amorphous indium-gallium oxide (2:1 In:Ga), O atom (of a hydroxyl; neighbours Ga at 2.04 Å (which has 6 O), In at 2.32 Å (5 O), In at 2.39 Å (6 O); H at 0.971 Å; 0.97 Å from the defect) at interstitial H (charge +1; as a hydroxyl; nearest metals Ga at 2.4 Å, In at 2.6 Å, Ga at 2.9 Å, In at 2.9 Å and In at 3.1 Å), convolved with a 1 eV broadening function, energies calibrated on the observed peak of ZnO by r²SCAN with a full core hole (remark: such values missed their lab check; a learned potential made the glass) => onset of the O K-edge absorption (where the cross-section reaches 0.25 Mb) 533.45 eV, centroid of the O K-edge absorption (over 528 to 548 eV) 539.30 eV, peak energy of the O K-edge absorption (1st of 2 peaks) 535.2 eV, peak energy of the O K-edge absorption (2nd of 2 peaks) 539.7 eV
In-Ga-Zn oxide (amorphous, 1:3:2 metal atomic ratio), O atom (neighbours Ga at 1.89 Å (which has 4 O), Zn at 1.93 Å (3 O), Ga at 1.96 Å (5 O); 2.99 Å from the defect) at an O vacancy (charge 0; the missing O was bonded to 2 Ga and 1 Zn; nearest metals Ga at 1.5 Å, Ga at 1.6 Å, Zn at 1.9 Å, Ga at 3.5 Å and Zn at 3.5 Å), convolved with a 1 eV broadening function, energies calibrated on the observed peak of ZnO by LAK with a full core hole on r²SCAN geometries (remark: such values missed their lab check; a learned potential made the glass) => onset of the O K-edge absorption (where the cross-section reaches 0.25 Mb) 531.63 eV, centroid of the O K-edge absorption (over 528 to 548 eV) 538.45 eV, peak energy of the O K-edge absorption (1st of 4 peaks) 534.8 eV, peak energy of the O K-edge absorption (2nd of 4 peaks) 537.3 eV, peak energy of the O K-edge absorption (3rd of 4 peaks) 539.9 eV, peak energy of the O K-edge absorption (4th of 4 peaks) 543.8 eV
amorphous indium-zinc oxide (1:5 In:Zn), O atom (neighbours Zn at 1.96 Å (which has 4 O), Zn at 1.99 Å (4 O), In at 2.12 Å (5 O), Zn at 2.19 Å (5 O)), quenched structure 1 without defects, reorganized into a lower-energy form, spectrum broadened by 1 eV, energy scale aligned using the measured ZnO peak by LAK with a full core hole on r²SCAN geometries (remark: such values missed their lab check; a learned potential made the glass) => onset of the O K-edge absorption (where the cross-section reaches 0.25 Mb) 531.40 eV, centroid of the O K-edge absorption (over 528 to 548 eV) 538.28 eV, peak energy of the O K-edge absorption (1st of 3 peaks) 534.0 eV, peak energy of the O K-edge absorption (2nd of 3 peaks) 538.1 eV, peak energy of the O K-edge absorption (3rd of 3 peaks) 546.9 eV
amorphous gallium-zinc oxide (1:1 Ga:Zn), O atom (neighbours Ga at 1.85 Å (which has 4 O), Ga at 1.94 Å (4 O), Ga at 2.00 Å (5 O), Zn at 2.13 Å (4 O); 3.28 Å from the defect) at an O vacancy (charge +2; the missing O was bonded to 2 Ga and 1 Zn; nearest metals Ga at 2.7 Å, Ga at 3.2 Å, Ga at 3.3 Å, Zn at 3.4 Å and Ga at 3.5 Å), convolved with a 1 eV broadening function, energies calibrated on the observed peak of ZnO by LAK with a full core hole on r²SCAN geometries (remark: such values missed their lab check; a learned potential made the glass; includes a lasting rearrangement of the glass) => onset of the O K-edge absorption (where the cross-section reaches 0.25 Mb) 533.12 eV, centroid of the O K-edge absorption (over 528 to 548 eV) 538.90 eV, peak energy of the O K-edge absorption (1st of 3 peaks) 535.0 eV, peak energy of the O K-edge absorption (2nd of 3 peaks) 537.4 eV, peak energy of the O K-edge absorption (3rd of 3 peaks) 539.7 eV
amorphous In-Zn oxide (In:Zn = 5:1), O atom (neighbours In at 2.15 Å (which has 5 O), In at 2.17 Å (6 O), In at 2.18 Å (5 O), Zn at 2.24 Å (5 O)), defect-free, quenched sample 1, 1 eV broadening, energy scale calibrated to ZnO's measured peak by LAK with a full core hole on r²SCAN geometries (remark: such values missed their lab check; a learned potential made the glass) => onset of the O K-edge absorption (where the cross-section reaches 0.25 Mb) 531.50 eV, centroid of the O K-edge absorption (over 528 to 548 eV) 537.92 eV, peak energy of the O K-edge absorption (1st of 3 peaks) 533.7 eV, peak energy of the O K-edge absorption (2nd of 3 peaks) 536.9 eV, peak energy of the O K-edge absorption (3rd of 3 peaks) 539.7 eV
amorphous gallium-zinc oxide (2:1 Ga:Zn), O atom (neighbours Ga at 1.77 Å (which has 4 O), Ga at 1.85 Å (3 O), Zn at 2.20 Å (5 O); 3.14 Å from the defect) at an O vacancy (charge 0; the missing O was bonded to 2 Ga and 2 Zn; nearest metals Ga at 1.6 Å, Ga at 1.8 Å, Zn at 2.5 Å, Zn at 2.6 Å and Zn at 2.8 Å), convolved with a 1 eV broadening function, energies calibrated on the observed peak of ZnO by LAK with a full core hole on r²SCAN geometries (remark: such values missed their lab check; a learned potential made the glass) => onset of the O K-edge absorption (where the cross-section reaches 0.25 Mb) 531.49 eV, centroid of the O K-edge absorption (over 528 to 548 eV) 538.88 eV, peak energy of the O K-edge absorption (1st of 4 peaks) 533.7 eV, peak energy of the O K-edge absorption (2nd of 4 peaks) 535.7 eV, peak energy of the O K-edge absorption (3rd of 4 peaks) 538.1 eV, peak energy of the O K-edge absorption (4th of 4 peaks) 546.6 eV
amorphous In-Ga-Zn oxide (In:Ga:Zn = 1:3:6), O atom (neighbours Zn at 1.96 Å (which has 4 O), Zn at 1.97 Å (4 O), Ga at 2.01 Å (5 O), In at 2.13 Å (5 O)), defect-free, quenched sample 5, 1 eV broadening, energy scale calibrated to ZnO's measured peak by r²SCAN with a full core hole (remark: such values missed their lab check; a learned potential made the glass) => onset of the O K-edge absorption (where the cross-section reaches 0.25 Mb) 532.16 eV, centroid of the O K-edge absorption (over 528 to 548 eV) 538.89 eV, peak energy of the O K-edge absorption (1st of 5 peaks) 534.1 eV, peak energy of the O K-edge absorption (2nd of 5 peaks) 538.2 eV, peak energy of the O K-edge absorption (3rd of 5 peaks) 539.7 eV, peak energy of the O K-edge absorption (4th of 5 peaks) 542.2 eV
amorphous In-Ga oxide (In:Ga = 1:2), O atom (neighbours Ga at 1.85 Å (which has 4 O), Ga at 1.87 Å (4 O), Ga at 1.91 Å (4 O); 2.35 Å from the defect) at an O vacancy (charge +2; the missing O was bonded to 4 Ga; nearest metals Ga at 2.1 Å, Ga at 2.1 Å, Ga at 2.1 Å, Ga at 2.2 Å and Ga at 3.3 Å), 1 eV broadening, energy scale calibrated to ZnO's measured peak by LAK with a full core hole on r²SCAN geometries (remark: such values missed their lab check; a learned potential made the glass) => onset of the O K-edge absorption (where the cross-section reaches 0.25 Mb) 532.69 eV, centroid of the O K-edge absorption (over 528 to 548 eV) 538.96 eV, peak energy of the O K-edge absorption (1st of 4 peaks) 533.9 eV, peak energy of the O K-edge absorption (2nd of 4 peaks) 536.0 eV, peak energy of the O K-edge absorption (3rd of 4 peaks) 539.2 eV, peak energy of the O K-edge absorption (4th of 4 peaks) 542.0 eV
amorphous indium-gallium oxide (1:1 In:Ga), O atom (neighbours Ga at 1.96 Å (which has 5 O), In at 2.11 Å (6 O), In at 2.19 Å (6 O), In at 2.27 Å (5 O); 2.09 Å from the defect) at an O vacancy (charge 0; the missing O was bonded to 2 In and 2 Ga; nearest metals Ga at 1.3 Å, In at 1.9 Å, In at 2.2 Å, Ga at 2.6 Å and Ga at 3.6 Å), convolved with a 1 eV broadening function, energies calibrated on the observed peak of ZnO by r²SCAN with half a core hole (remark: such values missed their lab check; a learned potential made the glass) => onset of the O K-edge absorption (where the cross-section reaches 0.25 Mb) 531.23 eV, centroid of the O K-edge absorption (over 528 to 548 eV) 538.67 eV, peak energy of the O K-edge absorption (1st of 3 peaks) 533.0 eV, peak energy of the O K-edge absorption (2nd of 3 peaks) 536.8 eV, peak energy of the O K-edge absorption (3rd of 3 peaks) 541.8 eV
In-Ga-Zn oxide (amorphous, 3:2:1 metal atomic ratio), O atom (of a hydroxyl; neighbours In at 2.20 Å (which has 6 O), In at 2.21 Å (5 O); H at 1.002 Å; 1.0 Å from the defect) at interstitial H (charge +1; as a hydroxyl; nearest metals In at 2.4 Å, In at 2.6 Å, Ga at 3.0 Å, In at 3.1 Å and In at 3.3 Å), convolved with a 1 eV broadening function, energies calibrated on the observed peak of ZnO by LAK with a full core hole on r²SCAN geometries (remark: such values missed their lab check; a learned potential made the glass) => onset of the O K-edge absorption (where the cross-section reaches 0.25 Mb) 532.50 eV, centroid of the O K-edge absorption (over 528 to 548 eV) 539.25 eV, peak energy of the O K-edge absorption (1st of 3 peaks) 533.8 eV, peak energy of the O K-edge absorption (2nd of 3 peaks) 537.3 eV, peak energy of the O K-edge absorption (3rd of 3 peaks) 539.6 eV
amorphous Ga-Zn oxide (Ga:Zn = 5:1), O atom (of a hydroxyl; neighbours Ga at 1.86 Å (which has 4 O), Ga at 2.04 Å (5 O); H at 1.007 Å; 1.01 Å from the defect) at interstitial H (charge +1; as a hydroxyl; nearest metals Ga at 2.3 Å, Ga at 2.5 Å, Zn at 2.6 Å, Ga at 2.6 Å and Zn at 3.1 Å), 1 eV broadening, energy scale calibrated to ZnO's measured peak by r²SCAN with half a core hole (remark: such values missed their lab check; a learned potential made the glass) => onset of the O K-edge absorption (where the cross-section reaches 0.25 Mb) 533.44 eV, centroid of the O K-edge absorption (over 528 to 548 eV) 540.80 eV, peak energy of the O K-edge absorption (1st of 3 peaks) 534.8 eV, peak energy of the O K-edge absorption (2nd of 3 peaks) 541.4 eV, peak energy of the O K-edge absorption (3rd of 3 peaks) 544.8 eV
amorphous gallium-zinc oxide (1:5 Ga:Zn), random O atom, pristine structure by r²SCAN with half a core hole (remark: such values missed their lab check; a learned potential made the glass) => onset of the O K-edge absorption (where the cross-section reaches 0.25 Mb, with 1 eV broadening, calibrated to ZnO's measured peak, mean over 56 sites) 532.18 eV, onset of the O K-edge absorption (where the cross-section reaches 0.25 Mb, with 1 eV broadening, calibrated to ZnO's measured peak, lowest of 56 sites) 531.26 eV, onset of the O K-edge absorption (where the cross-section reaches 0.25 Mb, with 1 eV broadening, calibrated to ZnO's measured peak, highest of 56 sites) 532.94 eV, scatter (1σ) of the onset of the O K-edge absorption (over 56 sites) 0.34 eV, onset of the O K-edge absorption (where the cross-section reaches 0.25 Mb, with 1 eV broadening, calibrated to ZnO's measured peak, mean over the 3 sites where it's bonded to 2 Ga and 1 Zn) 532.59 eV, onset of the O K-edge absorption (where the cross-section reaches 0.25 Mb, with 1 eV broadening, calibrated to ZnO's measured peak, mean over the 6 sites where it's bonded to 1 Ga and 2 Zn) 532.16 eV
a-InGaZnO$_4$ obtained at a quenching rate of 270 K ps⁻¹, O atom (neighbours In at 2.09 Å (which has 6 O), In at 2.10 Å (5 O), In at 2.30 Å (6 O)), quenched structure 8 without defects, reorganized into a lower-energy form, spectrum broadened by 1 eV, energy scale aligned using the measured ZnO peak by LAK with a full core hole on r²SCAN geometries (remark: such values missed their lab check; a learned potential made the glass) => onset of the O K-edge absorption (where the cross-section reaches 0.25 Mb) 530.99 eV, centroid of the O K-edge absorption (over 528 to 548 eV) 538.24 eV, peak energy of the O K-edge absorption (1st of 3 peaks) 532.8 eV, peak energy of the O K-edge absorption (2nd of 3 peaks) 537.7 eV, peak energy of the O K-edge absorption (3rd of 3 peaks) 543.6 eV
In-Ga-Zn oxide (amorphous, 1:4:1 metal atomic ratio), O atom (neighbours Ga at 1.88 Å (which has 5 O), Ga at 1.91 Å (6 O), Ga at 2.02 Å (5 O)), undefected host, quenched structure no. 1, broadening width 1 eV, energies corrected to reproduce the experimental peak in ZnO by LAK with a full core hole on r²SCAN geometries (remark: such values missed their lab check; a learned potential made the glass) => onset of the O K-edge absorption (where the cross-section reaches 0.25 Mb) 532.28 eV, centroid of the O K-edge absorption (over 528 to 548 eV) 539.08 eV, peak energy of the O K-edge absorption (1st of 2 peaks) 534.0 eV, peak energy of the O K-edge absorption (2nd of 2 peaks) 542.3 eV
In-Ga-Zn oxide (amorphous, 3:1:1 metal atomic ratio), O atom (neighbours Zn at 1.94 Å (which has 4 O), Zn at 1.95 Å (5 O), In at 2.08 Å (6 O), In at 2.45 Å (6 O)), undefected host, quenched structure no. 6, broadening width 1 eV, energies corrected to reproduce the experimental peak in ZnO by LAK with a full core hole on r²SCAN geometries (remark: such values missed their lab check; a learned potential made the glass) => onset of the O K-edge absorption (where the cross-section reaches 0.25 Mb) 531.41 eV, centroid of the O K-edge absorption (over 528 to 548 eV) 538.40 eV, peak energy of the O K-edge absorption (1st of 4 peaks) 533.3 eV, peak energy of the O K-edge absorption (2nd of 4 peaks) 535.6 eV, peak energy of the O K-edge absorption (3rd of 4 peaks) 537.6 eV, peak energy of the O K-edge absorption (4th of 4 peaks) 539.8 eV
amorphous indium-zinc oxide (2:1 In:Zn), O atom (neighbours Zn at 1.91 Å (which has 4 O), Zn at 1.93 Å (4 O), In at 2.10 Å (6 O)), undefected host, quenched structure no. 5, broadening width 1 eV, energies corrected to reproduce the experimental peak in ZnO by r²SCAN with half a core hole (remark: such values missed their lab check; a learned potential made the glass) => onset of the O K-edge absorption (where the cross-section reaches 0.25 Mb) 531.04 eV, centroid of the O K-edge absorption (over 528 to 548 eV) 538.56 eV, peak energy of the O K-edge absorption (1st of 4 peaks) 533.5 eV, peak energy of the O K-edge absorption (2nd of 4 peaks) 535.2 eV, peak energy of the O K-edge absorption (3rd of 4 peaks) 540.4 eV, peak energy of the O K-edge absorption (4th of 4 peaks) 543.4 eV
amorphous In-Ga oxide (In:Ga = 1:5), O atom (neighbours Ga at 1.86 Å (which has 4 O), Ga at 2.03 Å (5 O), Ga at 2.13 Å (5 O), Ga at 2.17 Å (5 O)), defect-free, quenched sample 1, 1 eV broadening, energy scale calibrated to ZnO's measured peak by r²SCAN with half a core hole (remark: such values missed their lab check; a learned potential made the glass) => onset of the O K-edge absorption (where the cross-section reaches 0.25 Mb) 532.77 eV, centroid of the O K-edge absorption (over 528 to 548 eV) 539.08 eV, peak energy of the O K-edge absorption (1st of 4 peaks) 534.9 eV, peak energy of the O K-edge absorption (2nd of 4 peaks) 538.2 eV, peak energy of the O K-edge absorption (3rd of 4 peaks) 540.6 eV, peak energy of the O K-edge absorption (4th of 4 peaks) 545.5 eV
amorphous Ga$_2$O$_3$, O atom (neighbours Ga at 1.83 Å (which has 4 O), Ga at 1.85 Å (4 O), Ga at 1.85 Å (4 O)), undefected host, quenched structure no. 8, broadening width 1 eV, energies corrected to reproduce the experimental peak in ZnO by r²SCAN with a full core hole (remark: such values missed their lab check; a learned potential made the glass) => onset of the O K-edge absorption (where the cross-section reaches 0.25 Mb) 533.55 eV, centroid of the O K-edge absorption (over 528 to 548 eV) 539.07 eV, peak energy of the O K-edge absorption (1st of 2 peaks) 535.2 eV, peak energy of the O K-edge absorption (2nd of 2 peaks) 537.5 eV
amorphous gallium-zinc oxide (1:2 Ga:Zn), O atom (of a hydroxyl; neighbours Ga at 1.92 Å (which has 4 O), Zn at 2.08 Å (4 O), Zn at 2.22 Å (5 O); H at 0.970 Å; 0.97 Å from the defect) at interstitial H (charge +1; as a hydroxyl; nearest metals Ga at 2.4 Å, Zn at 2.5 Å, Zn at 2.6 Å, Ga at 2.8 Å and Zn at 3.1 Å), convolved with a 1 eV broadening function, energies calibrated on the observed peak of ZnO by LAK with a full core hole on r²SCAN geometries (remark: such values missed their lab check; a learned potential made the glass) => onset of the O K-edge absorption (where the cross-section reaches 0.25 Mb) 533.86 eV, centroid of the O K-edge absorption (over 528 to 548 eV) 539.02 eV, peak energy of the O K-edge absorption (the only peak) 536.6 eV
amorphous indium-zinc oxide (1:3 In:Zn), O atom (neighbours Zn at 1.99 Å (which has 4 O), In at 2.11 Å (6 O), Zn at 2.16 Å (5 O), In at 2.20 Å (6 O)), quenched structure 5 without defects, reorganized into a lower-energy form, spectrum broadened by 1 eV, energy scale aligned using the measured ZnO peak by r²SCAN with half a core hole (remark: such values missed their lab check; a learned potential made the glass) => onset of the O K-edge absorption (where the cross-section reaches 0.25 Mb) 531.64 eV, centroid of the O K-edge absorption (over 528 to 548 eV) 538.22 eV, peak energy of the O K-edge absorption (1st of 2 peaks) 533.3 eV, peak energy of the O K-edge absorption (2nd of 2 peaks) 538.0 eV
amorphous indium-zinc oxide (1:2 In:Zn), O atom (neighbours Zn at 1.92 Å (which has 4 O), Zn at 2.13 Å (5 O), In at 2.19 Å (6 O), In at 2.24 Å (5 O)), undefected host, quenched structure no. 4, broadening width 1 eV, energies corrected to reproduce the experimental peak in ZnO by r²SCAN with a full core hole (remark: such values missed their lab check; a learned potential made the glass) => onset of the O K-edge absorption (where the cross-section reaches 0.25 Mb) 531.70 eV, centroid of the O K-edge absorption (over 528 to 548 eV) 538.42 eV, peak energy of the O K-edge absorption (1st of 4 peaks) 534.5 eV, peak energy of the O K-edge absorption (2nd of 4 peaks) 538.7 eV, peak energy of the O K-edge absorption (3rd of 4 peaks) 541.0 eV, peak energy of the O K-edge absorption (4th of 4 peaks) 547.3 eV
amorphous indium-gallium oxide (3:1 In:Ga), O atom (neighbours In at 2.07 Å (which has 4 O), Ga at 2.11 Å (6 O), In at 2.17 Å (6 O), In at 2.21 Å (5 O)), undefected host, quenched structure no. 7, broadening width 1 eV, energies corrected to reproduce the experimental peak in ZnO by r²SCAN with a full core hole (remark: such values missed their lab check; a learned potential made the glass) => onset of the O K-edge absorption (where the cross-section reaches 0.25 Mb) 531.82 eV, centroid of the O K-edge absorption (over 528 to 548 eV) 538.33 eV, peak energy of the O K-edge absorption (1st of 4 peaks) 533.7 eV, peak energy of the O K-edge absorption (2nd of 4 peaks) 535.9 eV, peak energy of the O K-edge absorption (3rd of 4 peaks) 538.9 eV, peak energy of the O K-edge absorption (4th of 4 peaks) 543.6 eV
In-Ga-Zn oxide (amorphous, 2:3:1 metal atomic ratio), O atom (neighbours Ga at 1.80 Å (which has 5 O), In at 2.03 Å (6 O), In at 2.11 Å (6 O); 3.92 Å from the defect) at an O vacancy (charge 0; the missing O was bonded to 1 In, 1 Ga and 2 Zn; nearest metals Ga at 1.3 Å, Zn at 1.8 Å, Zn at 1.9 Å, In at 2.4 Å and In at 3.3 Å), convolved with a 1 eV broadening function, energies calibrated on the observed peak of ZnO by r²SCAN with half a core hole (remark: such values missed their lab check; a learned potential made the glass) => onset of the O K-edge absorption (where the cross-section reaches 0.25 Mb) 532.11 eV, centroid of the O K-edge absorption (over 528 to 548 eV) 539.28 eV, peak energy of the O K-edge absorption (1st of 2 peaks) 539.1 eV, peak energy of the O K-edge absorption (2nd of 2 peaks) 546.2 eV